Computed values

DFT-PBE run on Na3Ag2Cl5 [C2/m, No. 12], -0.75% uniaxial strain parallel to [001] finished: cell volume per atom = 22.5 Å^3/atom